Computed values

## Cu8Li4GeSi3 in Pm-3m
r2SCAN meta-GGA results
compression modulus: 113 GPa

## Ni2FeGd in Cm
r2SCAN meta-GGA results
compression modulus: 114 GPa